First-principles data

Q: What does r²SCAN give for V(Ca)⁰ in Ca₄Zn₃In (I4/mmm, No. 139) (simulation box of 32 atoms)?
A: The average outward displacement of the defect's nearest neighbors is -0.140 Å and the largest atomic shift in the host crystal is 1.522 Å.

Task: estimate the r²SCAN result for V(Y)⁰ (site 2 of 3) in Y₅RuIn₄ (P4/mmm, No. 123) (simulation box of 40 atoms) (remark: doubtful: the result may have an error that comes from the set-up or the analysis).
Answer: average outward displacement of the defect's nearest neighbors -0.175 Å

Q: What does GGA-PBEsol give for a neutral Ru vacancy (next to 6 Sn and 3 U) in URuSn (P31m) (27-atom cell)?
A: The average outward displacement of the defect's nearest neighbors is -0.049 Å and the largest atomic shift in the host crystal is 0.187 Å.

Q: What does r²SCAN give for V(Zn)⁰ (site 1 of 6) in ZnO (P3m1, No. 156) (simulation box of 36 atoms)?
A: The average outward displacement of the defect's nearest neighbors is 0.263 Å and the largest atomic shift in the host crystal is 0.274 Å.

Q: What does r²SCAN give for V(Ca)⁰ (site 1 of 2) in Ca₃MgIn₁₂ (P4/mmm, No. 123) (simulation box of 32 atoms)?
A: The average outward displacement of the defect's nearest neighbors is -0.108 Å and the largest atomic shift in the host crystal is 0.164 Å.

Q: What does HSE give for Ga(In)⁰ (site 1 of 3) in Sc₂In₃GaN₆ (P3m1, No. 156) (simulation box of 36 atoms)?
A: The average outward displacement of the defect's nearest neighbors is -0.108 Å and the largest atomic shift in the host crystal is 0.128 Å.

Q: What does r2SCAN+rVV10 give for a neutral Se vacancy in NbW3S6Se2 (P-6m2) (36-atom cell)?
A: The average outward displacement of the defect's nearest neighbors is 0.015 Å and the largest atomic shift in the host crystal is 0.033 Å.

Task: estimate the r²SCAN result for V(Sn)⁰ (site 4 of 4) in Sn₂Ge₃ (Cm, No. 8) (simulation box of 30 atoms).
Answer: average outward displacement of the defect's nearest neighbors -0.326 Å and largest atomic shift in the host crystal 0.387 Å

Q: What does GGA-PBEsol give for V(Ti)⁰ (site 3 of 3) in Ti₅Fe₄Ga (P4/mmm, No. 123) (simulation box of 40 atoms)?
A: The average outward displacement of the defect's nearest neighbors is -0.076 Å and the largest atomic shift in the host crystal is 0.185 Å.

Q: What does r²SCAN give for W(Nb)⁰ (site 2 of 4) in Nb₄W₃ (P1, No. 1) (simulation box of 35 atoms)?
A: The average outward displacement of the defect's nearest neighbors is -0.015 Å and the largest atomic shift in the host crystal is 0.025 Å.

Task: estimate the r²SCAN result for a neutral In-on-Ga antisite (site 1 of 5) in InGa7P2As6 (Cmm2) (32-atom cell).
Answer: average outward displacement of the defect's nearest neighbors 0.128 Å and largest atomic shift in the host crystal 0.130 Å

Task: estimate the r²SCAN result for V(Pm)⁰ in hexagonal Pm₂O₃ (simulation box of 30 atoms).
Answer: average outward displacement of the defect's nearest neighbors 0.201 Å and largest atomic shift in the host crystal 0.953 Å